Q: What does r2SCAN+rVV10 with HSE06 band edges give for phosphorus at the silicon position in monoclinic ordered SiSe<sub>1.5</sub>S<sub>0.5</sub> (Cm)?
A: The no. of unpaired e⁻ (charge +1) is 0.00, the no. of unpaired e⁻ (charge 0) is 1 and the no. of unpaired e⁻ (charge -1) is 0.00.

Task: estimate the r2SCAN with HSE06 band edges result for a Mg-for-Na substitution (MgNa) in RbNa₂TmF₆ (R3) (3a (0, 0, 0.22)) (remark: further charges may be stable).
Answer: no. of unpaired e⁻ (charge +1) 0.00 and no. of unpaired e⁻ (charge 0) 1